Calculations on hexagonal ZrSiC₂ (space group P6₃mc) with PBE yield a volume of 13.4 Å³/atom.